Relaxed structures from a DFT study of the etch step NF3(g) → F (on 1 Si) + NF2 (on 1 Ge) (NF3 breaking its N-F bond) on bare Si0.5Ge0.5(100), with buckled dimers (p(2×2))

They can include metastable forms, forms that only their symmetry keeps from distorting, and reference structures, such as a clean host or a free molecule. Many lattices were held, and may come from another functional. Learned potentials proposed many of the starting structures, and made any amorphous part.

A slab (3 F, 28 Ge, 16 H, 1 N and 28 Si atoms), relaxed in r2SCAN+rVV10 with the first 32 atoms held:
76
Lattice="11.0667 0 0 0 11.0667 0 0 0 25" pbc="T T F"
H 3.598 0.842 6.015
H 9.121 0.841 6.005
H 4.704 1.916 6.021
H 10.257 1.954 6.036
H 0.807 3.582 6.037
H 6.372 3.599 6.016
H 1.93 4.685 6.029
H 7.483 4.721 6.046
H 9.133 6.326 6.044
H 3.584 6.371 6
H 4.724 7.489 6.036
H 10.237 7.505 6.044
H 0.831 9.102 6.049
H 6.342 9.119 6.042
H 1.928 10.234 6.016
H 7.467 10.225 6.018
Ge 2.767 0 6.959
Ge 8.3 0 6.959
Si 0 2.767 6.959
Ge 5.533 2.767 6.959
Ge 2.767 5.533 6.959
Si 8.3 5.533 6.959
Si 0 8.3 6.959
Si 5.533 8.3 6.959
Si 1.383 1.383 8.343
Ge 6.917 1.383 8.343
Si 4.15 4.15 8.343
Ge 9.683 4.15 8.343
Si 1.383 6.917 8.343
Si 6.917 6.917 8.343
Ge 4.15 9.683 8.343
Ge 9.683 9.683 8.343
Si 2.709 2.83 9.672
Si 0.047 5.525 9.705
Ge 5.546 5.513 9.725
Ge 2.773 8.251 9.746
Si 8.241 8.325 9.685
Si 5.538 11.063 9.724
Ge 0.013 0.028 9.771
Ge 8.354 2.711 9.791
Ge 4.09 1.406 10.992
Ge 9.642 6.916 10.976
Si 1.353 4.144 11.141
Si 6.956 4.135 11.06
Si 1.421 9.673 11.062
Si 9.742 1.38 11.249
Ge 4.187 6.896 11.236
Ge 6.892 9.686 11.181
Ge 5.543 2.77 12.416
Si 8.274 5.54 12.354
Ge 11.055 8.312 12.406
Si 2.766 11.046 12.373
Si 0.049 2.766 12.585
Ge 2.733 5.485 12.637
Si 5.543 8.305 12.649
Ge 8.355 11.05 12.661
Si 1.486 1.326 13.852
Ge 9.619 4.211 13.869
Si 7.023 6.882 13.857
Si 4.065 9.733 13.861
Ge 7.002 1.525 14.046
Ge 1.462 7.077 14.039
Si 9.643 9.507 14.005
Ge 4.074 3.985 14.062
Si 0.649 10.356 14.622
Si 4.874 0.694 14.651
Si 6.199 4.843 14.657
Si 10.386 6.32 14.667
Ge 3.133 2.173 15.533
Ge 8.647 7.821 15.506
Ge 2.404 8.881 15.52
Ge 7.916 3.328 15.552
N 0.669 4.22 17.123
F 10.74 5.128 17.497
F 1.792 4.817 17.657
F 0.443 3.188 18.004

A slab (3 F, 28 Ge, 16 H, 1 N and 28 Si atoms), relaxed in r2SCAN+rVV10 with the first 32 atoms held:
76
Lattice="11.0667 0 0 0 11.0667 0 0 0 25" pbc="T T F"
H 3.598 0.842 6.015
H 9.121 0.841 6.005
H 4.704 1.916 6.021
H 10.257 1.954 6.036
H 0.807 3.582 6.037
H 6.372 3.599 6.016
H 1.93 4.685 6.029
H 7.483 4.721 6.046
H 9.133 6.326 6.044
H 3.584 6.371 6
H 4.724 7.489 6.036
H 10.237 7.505 6.044
H 0.831 9.102 6.049
H 6.342 9.119 6.042
H 1.928 10.234 6.016
H 7.467 10.225 6.018
Ge 2.767 0 6.959
Ge 8.3 0 6.959
Si 0 2.767 6.959
Ge 5.533 2.767 6.959
Ge 2.767 5.533 6.959
Si 8.3 5.533 6.959
Si 0 8.3 6.959
Si 5.533 8.3 6.959
Si 1.383 1.383 8.343
Ge 6.917 1.383 8.343
Si 4.15 4.15 8.343
Ge 9.683 4.15 8.343
Si 1.383 6.917 8.343
Si 6.917 6.917 8.343
Ge 4.15 9.683 8.343
Ge 9.683 9.683 8.343
Si 2.707 2.829 9.669
Si 0.039 5.529 9.712
Ge 5.548 5.506 9.731
Ge 2.769 8.264 9.742
Si 8.244 8.316 9.689
Si 5.55 11.05 9.718
Ge 0.015 0.037 9.764
Ge 8.34 2.722 9.793
Ge 4.094 1.389 10.966
Ge 9.638 6.92 11.001
Si 1.354 4.143 11.14
Si 6.965 4.147 11.093
Si 1.401 9.673 11.062
Si 9.732 1.383 11.229
Ge 4.182 6.899 11.216
Ge 6.898 9.675 11.186
Ge 5.517 2.744 12.404
Si 8.292 5.532 12.406
Ge 0.017 8.302 12.412
Si 2.776 11.044 12.355
Si 11.063 2.799 12.571
Ge 2.689 5.548 12.617
Si 5.555 8.269 12.644
Ge 8.392 11.025 12.648
Si 1.376 1.281 13.778
Si 4.043 9.663 13.838
Ge 9.639 4.255 13.916
Si 7.064 6.919 13.914
Ge 7.056 1.526 14.006
Ge 4.171 4.154 13.983
Ge 1.345 7.05 14.026
Si 9.661 9.486 14.012
Si 5.043 0.504 14.642
Si 0.665 10.294 14.644
Si 6.322 4.864 14.695
Ge 3.269 2.126 14.986
Si 10.504 6.13 15.16
Ge 8.692 7.835 15.534
Ge 2.404 8.807 15.506
Ge 7.966 3.268 15.552
F 10.943 5.601 16.621
N 2.911 2.313 16.924
F 2.648 0.961 17.299
F 4.215 2.512 17.451

A slab (3 F, 28 Ge, 16 H, 1 N and 28 Si atoms), relaxed in r2SCAN+rVV10 with the first 32 atoms held:
76
Lattice="11.0667 0 0 0 11.0667 0 0 0 25" pbc="T T F"
H 3.598 0.842 6.015
H 9.121 0.841 6.005
H 4.704 1.916 6.021
H 10.257 1.954 6.036
H 0.807 3.582 6.037
H 6.372 3.599 6.016
H 1.93 4.685 6.029
H 7.483 4.721 6.046
H 9.133 6.326 6.044
H 3.584 6.371 6
H 4.724 7.489 6.036
H 10.237 7.505 6.044
H 0.831 9.102 6.049
H 6.342 9.119 6.042
H 1.928 10.234 6.016
H 7.467 10.225 6.018
Ge 2.767 0 6.959
Ge 8.3 0 6.959
Si 0 2.767 6.959
Ge 5.533 2.767 6.959
Ge 2.767 5.533 6.959
Si 8.3 5.533 6.959
Si 0 8.3 6.959
Si 5.533 8.3 6.959
Si 1.383 1.383 8.343
Ge 6.917 1.383 8.343
Si 4.15 4.15 8.343
Ge 9.683 4.15 8.343
Si 1.383 6.917 8.343
Si 6.917 6.917 8.343
Ge 4.15 9.683 8.343
Ge 9.683 9.683 8.343
Si 2.708 2.827 9.671
Si 0.045 5.526 9.705
Ge 5.548 5.52 9.724
Ge 2.774 8.253 9.746
Si 8.238 8.323 9.688
Si 5.538 11.064 9.725
Ge 0.011 0.031 9.77
Ge 8.353 2.713 9.792
Ge 4.107 1.424 10.993
Ge 9.655 6.93 10.98
Si 1.345 4.135 11.137
Si 6.974 4.161 11.057
Si 1.438 9.695 11.058
Ge 4.184 6.895 11.237
Ge 6.883 9.679 11.185
Si 9.729 1.369 11.252
Ge 5.569 2.798 12.401
Si 8.295 5.555 12.368
Ge 0.003 8.335 12.394
Si 2.788 11.061 12.374
Si 0.042 2.749 12.582
Ge 2.728 5.473 12.623
Si 5.536 8.299 12.663
Ge 8.336 11.04 12.669
Si 1.482 1.313 13.848
Ge 9.588 4.151 13.89
Si 7.018 6.869 13.869
Si 4.023 9.703 13.873
Ge 6.932 1.513 14.003
Ge 4.061 3.968 14.049
Ge 1.417 7.041 14.007
Si 9.638 9.498 14.004
Si 0.644 10.339 14.616
Si 6.185 4.82 14.651
Si 10.363 6.252 14.679
Si 4.839 0.633 14.764
Ge 3.082 2.197 15.549
Ge 8.663 7.798 15.498
Ge 2.364 8.825 15.498
Ge 7.873 3.272 15.55
F 6.435 10.013 16.846
N 5.491 11.014 16.84
F 6.083 0.938 17.581
F 4.519 10.531 17.677

A slab (3 F, 28 Ge, 16 H, 1 N and 28 Si atoms), relaxed in r2SCAN+rVV10 with the first 32 atoms held:
76
Lattice="11.0667 0 0 0 11.0667 0 0 0 25" pbc="T T F"
H 3.598 0.842 6.015
H 9.121 0.841 6.005
H 4.704 1.916 6.021
H 10.257 1.954 6.036
H 0.807 3.582 6.037
H 6.372 3.599 6.016
H 1.93 4.685 6.029
H 7.483 4.721 6.046
H 9.133 6.326 6.044
H 3.584 6.371 6
H 4.724 7.489 6.036
H 10.237 7.505 6.044
H 0.831 9.102 6.049
H 6.342 9.119 6.042
H 1.928 10.234 6.016
H 7.467 10.225 6.018
Ge 2.767 0 6.959
Ge 8.3 0 6.959
Si 0 2.767 6.959
Ge 5.533 2.767 6.959
Ge 2.767 5.533 6.959
Si 8.3 5.533 6.959
Si 0 8.3 6.959
Si 5.533 8.3 6.959
Si 1.383 1.383 8.343
Ge 6.917 1.383 8.343
Si 4.15 4.15 8.343
Ge 9.683 4.15 8.343
Si 1.383 6.917 8.343
Si 6.917 6.917 8.343
Ge 4.15 9.683 8.343
Ge 9.683 9.683 8.343
Si 2.709 2.829 9.673
Si 0.044 5.525 9.705
Ge 5.548 5.512 9.727
Ge 2.775 8.253 9.747
Si 8.24 8.323 9.689
Si 5.539 11.056 9.72
Ge 0.01 0.03 9.772
Ge 8.353 2.717 9.793
Ge 4.078 1.382 10.98
Ge 9.625 6.897 10.981
Si 6.941 4.121 11.07
Si 1.355 4.151 11.142
Si 1.407 9.662 11.062
Si 9.742 1.387 11.249
Ge 4.193 6.902 11.237
Ge 6.895 9.69 11.185
Ge 5.507 2.748 12.401
Si 8.252 5.534 12.37
Ge 11.036 8.302 12.4
Si 2.747 11.039 12.373
Si 0.044 2.78 12.586
Ge 2.736 5.499 12.634
Ge 8.347 0.003 12.663
Si 5.545 8.315 12.658
Si 1.505 1.367 13.856
Ge 9.611 4.219 13.881
Si 7.051 6.916 13.875
Si 4.062 9.749 13.86
Ge 6.993 1.549 14.045
Ge 4.11 3.992 14.011
Ge 1.463 7.088 14.037
Si 9.666 9.542 13.989
Si 4.865 0.72 14.644
Si 0.664 10.403 14.62
Si 10.394 6.326 14.672
Si 6.19 4.917 14.76
Ge 3.145 2.221 15.535
Ge 8.685 7.866 15.5
Ge 2.394 8.904 15.503
Ge 7.921 3.327 15.573
N 5.547 5.623 16.83
F 4.633 6.651 16.826
F 4.927 4.657 17.578
F 6.532 6.086 17.663

A slab (3 F, 28 Ge, 16 H, 1 N and 28 Si atoms), relaxed in r2SCAN+rVV10 with the first 32 atoms held:
76
Lattice="11.0667 0 0 0 11.0667 0 0 0 25" pbc="T T F"
H 3.598 0.842 6.015
H 9.121 0.841 6.005
H 4.704 1.916 6.021
H 10.257 1.954 6.036
H 0.807 3.582 6.037
H 6.372 3.599 6.016
H 1.93 4.685 6.029
H 7.483 4.721 6.046
H 9.133 6.326 6.044
H 3.584 6.371 6
H 4.724 7.489 6.036
H 10.237 7.505 6.044
H 0.831 9.102 6.049
H 6.342 9.119 6.042
H 1.928 10.234 6.016
H 7.467 10.225 6.018
Ge 2.767 0 6.959
Ge 8.3 0 6.959
Si 0 2.767 6.959
Ge 5.533 2.767 6.959
Ge 2.767 5.533 6.959
Si 8.3 5.533 6.959
Si 0 8.3 6.959
Si 5.533 8.3 6.959
Si 1.383 1.383 8.343
Ge 6.917 1.383 8.343
Si 4.15 4.15 8.343
Ge 9.683 4.15 8.343
Si 1.383 6.917 8.343
Si 6.917 6.917 8.343
Ge 4.15 9.683 8.343
Ge 9.683 9.683 8.343
Si 2.708 2.829 9.673
Si 0.044 5.525 9.706
Ge 5.547 5.513 9.727
Ge 2.775 8.252 9.747
Si 8.24 8.323 9.689
Si 5.539 11.055 9.72
Ge 0.011 0.029 9.772
Ge 8.353 2.717 9.793
Ge 4.079 1.382 10.98
Ge 9.627 6.9 10.983
Si 1.354 4.15 11.142
Si 6.942 4.123 11.069
Si 1.409 9.664 11.062
Si 9.741 1.385 11.249
Ge 4.192 6.901 11.239
Ge 6.895 9.689 11.185
Ge 5.509 2.748 12.398
Si 8.256 5.533 12.37
Ge 11.041 8.302 12.402
Si 2.75 11.038 12.374
Si 0.045 2.775 12.586
Ge 2.736 5.495 12.636
Si 5.546 8.312 12.659
Ge 8.348 11.064 12.664
Si 1.505 1.361 13.857
Ge 9.612 4.21 13.883
Si 7.051 6.91 13.874
Si 4.063 9.744 13.862
Ge 6.993 1.545 14.042
Ge 4.108 3.983 14.011
Ge 1.463 7.084 14.039
Si 9.665 9.535 13.994
Si 4.866 0.714 14.644
Si 0.662 10.398 14.622
Si 10.393 6.318 14.671
Si 6.188 4.911 14.757
Ge 3.146 2.213 15.537
Ge 8.685 7.854 15.502
Ge 2.394 8.902 15.507
Ge 7.918 3.321 15.573
N 5.537 5.64 16.812
F 4.602 6.65 16.78
F 4.936 4.684 17.588
F 6.512 6.146 17.632

A slab (3 F, 28 Ge, 18 H, 1 N and 28 Si atoms), relaxed in r2SCAN+rVV10 with the first 32 atoms held:
78
Lattice="11.0667 0 0 0 11.0667 0 0 0 25" pbc="T T F"
H 3.598 0.842 6.015
H 9.121 0.841 6.006
H 4.704 1.916 6.02
H 10.257 1.954 6.036
H 0.807 3.582 6.037
H 6.372 3.599 6.016
H 1.93 4.685 6.029
H 7.483 4.721 6.046
H 9.133 6.326 6.044
H 3.584 6.371 6
H 4.724 7.488 6.036
H 10.237 7.505 6.044
H 0.831 9.102 6.049
H 6.342 9.119 6.042
H 1.928 10.234 6.016
H 7.467 10.225 6.018
Ge 2.767 0 6.959
Ge 8.3 0 6.959
Si 0 2.767 6.959
Ge 5.533 2.767 6.959
Ge 2.767 5.533 6.959
Si 8.3 5.533 6.959
Si 0 8.3 6.959
Si 5.533 8.3 6.959
Si 1.383 1.383 8.343
Ge 6.917 1.383 8.343
Si 4.15 4.15 8.343
Ge 9.683 4.15 8.343
Si 1.383 6.917 8.343
Si 6.917 6.917 8.343
Ge 4.15 9.683 8.343
Ge 9.683 9.683 8.343
Si 2.713 2.818 9.672
Si 0.049 5.519 9.706
Ge 5.545 5.521 9.724
Ge 2.762 8.268 9.745
Si 8.243 8.314 9.688
Si 5.545 11.054 9.723
Ge 0.006 0.036 9.766
Ge 8.338 2.731 9.794
Ge 4.104 1.4 10.989
Ge 9.651 6.913 10.981
Si 1.357 4.128 11.141
Si 6.948 4.158 11.076
Si 1.41 9.694 11.068
Si 9.724 1.383 11.234
Ge 4.175 6.902 11.222
Ge 6.896 9.67 11.19
Ge 5.572 2.745 12.394
Si 8.313 5.52 12.371
Ge 0.02 8.292 12.385
Si 2.805 11.02 12.369
Si 0.015 2.769 12.581
Ge 2.708 5.513 12.619
Ge 8.337 0.005 12.658
Si 5.516 8.3 12.657
Si 1.437 1.281 13.802
Si 6.997 6.848 13.843
Ge 9.588 4.177 13.912
Si 9.739 9.586 13.943
Si 4.038 9.71 13.892
Ge 6.893 1.48 14.012
Ge 4.174 4.088 13.986
Ge 1.356 7.036 14.007
Si 6.315 4.781 14.716
Si 0.759 10.294 14.682
Si 5.074 0.363 15.104
Ge 3.328 2.065 15.058
Si 10.568 6.007 15.114
Ge 8.822 7.723 15.143
Ge 2.432 8.75 15.507
Ge 7.93 3.18 15.552
H 5.333 0.021 16.531
F 10.899 5.606 16.636
H 8.38 8.114 16.56
N 2.703 2.544 16.876
F 2.351 1.273 17.419
F 3.921 2.825 17.553

A slab (3 F, 28 Ge, 16 H, 1 N and 28 Si atoms), relaxed in r2SCAN+rVV10 with the first 32 atoms held:
76
Lattice="11.0667 0 0 0 11.0667 0 0 0 25" pbc="T T F"
H 3.598 0.842 6.015
H 9.121 0.841 6.006
H 4.704 1.916 6.02
H 10.257 1.954 6.036
H 0.807 3.582 6.037
H 6.372 3.599 6.016
H 1.93 4.685 6.029
H 7.483 4.721 6.046
H 9.133 6.326 6.044
H 3.584 6.371 6
H 4.724 7.488 6.036
H 10.237 7.505 6.044
H 0.831 9.102 6.049
H 6.342 9.119 6.042
H 1.928 10.234 6.016
H 7.467 10.225 6.018
Ge 2.767 0 6.959
Ge 8.3 0 6.959
Si 0 2.767 6.959
Ge 5.533 2.767 6.959
Ge 2.767 5.533 6.959
Si 8.3 5.533 6.959
Si 0 8.3 6.959
Si 5.533 8.3 6.959
Si 1.383 1.383 8.343
Ge 6.917 1.383 8.343
Si 4.15 4.15 8.343
Ge 9.683 4.15 8.343
Si 1.383 6.917 8.343
Si 6.917 6.917 8.343
Ge 4.15 9.683 8.343
Ge 9.683 9.683 8.343
Si 2.715 2.817 9.674
Si 0.046 5.523 9.709
Ge 5.547 5.522 9.724
Ge 2.759 8.27 9.744
Si 8.246 8.312 9.691
Si 5.546 11.053 9.722
Ge 0.006 0.034 9.764
Ge 8.337 2.734 9.793
Ge 4.107 1.397 10.992
Ge 9.649 6.915 10.995
Si 1.356 4.13 11.141
Si 6.955 4.167 11.081
Si 1.405 9.691 11.071
Si 9.723 1.384 11.226
Ge 4.175 6.903 11.216
Ge 6.897 9.671 11.188
Ge 5.567 2.752 12.394
Si 8.316 5.526 12.393
Ge 0.021 8.283 12.404
Si 2.802 11.023 12.369
Si 0.011 2.767 12.574
Ge 2.711 5.516 12.615
Si 5.513 8.304 12.65
Ge 8.338 0.008 12.651
Si 1.429 1.281 13.792
Ge 9.594 4.169 13.917
Si 6.979 6.864 13.857
Si 4.038 9.705 13.886
Ge 6.914 1.492 14.009
Ge 4.17 4.091 13.983
Ge 1.373 7.034 14.015
Si 9.723 9.597 13.957
Si 6.306 4.793 14.709
Si 0.748 10.298 14.672
Ge 3.331 2.057 15.042
Si 5.081 0.37 15.055
Si 10.592 5.99 15.108
Ge 8.833 7.713 15.131
Ge 2.431 8.76 15.512
Ge 7.928 3.194 15.56
F 10.923 5.588 16.628
N 2.69 2.564 16.845
F 2.325 1.309 17.411
F 3.896 2.86 17.534
